Calculated properties

GaZrTe (#129) by r²SCAN => compression modulus 87 GPa
Cs3W5S10F3 (P-1) by r²SCAN+rVV10 => compression modulus 37 GPa
NaIn2GaF6 (Fm-3m) by r²SCAN => compression modulus 51 GPa
KCeSe₄ (#125) by r²SCAN => compression modulus 34 GPa
CoVO₄ (#9), spin-unpolarized by r²SCAN+U => compression modulus 189 GPa
Lu₂Ni₂Sn (#71) by r²SCAN => compression modulus 106 GPa
ZrBe₂ (#227) by r²SCAN => compression modulus 108 GPa
Mg₂NbN₃ (#15) by r²SCAN => compression modulus 155 GPa
Gd₂Pt₁₁ (#191) by GGA-PBE => compression modulus 191 GPa
NaBF₄ (#20) by GGA-PBE => compression modulus 1 GPa
AgGaSe₂ (#115) by r²SCAN+rVV10 => compression modulus 61 GPa; vs observed: AgGaSe2 (chalcopyrite, I-42d): bulk modulus 59.8 GPa
CaFeO3 (Pnma) by r²SCAN+U => compression modulus 172 GPa
Al₃CrO₆ (#2) by r²SCAN+U => compression modulus 250 GPa
LaTh₂PS₄ (#26) by r²SCAN => compression modulus 80 GPa
Lu₂Ni₁₅Zn₂ (#166) by r²SCAN => compression modulus 175 GPa
SrCdGe (#194) by r²SCAN => compression modulus 44 GPa
ScPd₂Ge (#62) by r²SCAN => compression modulus 140 GPa
GdMnSi (P4/nmm) by r²SCAN => compression modulus 80 GPa
K₂Al₂As₂O₇ (#8) by r²SCAN+rVV10 => compression modulus 36 GPa
IrBe (#198) by GGA-PBE => compression modulus 236 GPa
KNi₃CoO₈ (#166), spin-unpolarized by r²SCAN => compression modulus 65 GPa
BaAgBi (P63/mmc) by r²SCAN+rVV10 => compression modulus 41 GPa
Cr2TaO6 (P42/mnm) by GGA-PBE => compression modulus 222 GPa
TlIrCl₆ (#216) by r²SCAN => compression modulus 14 GPa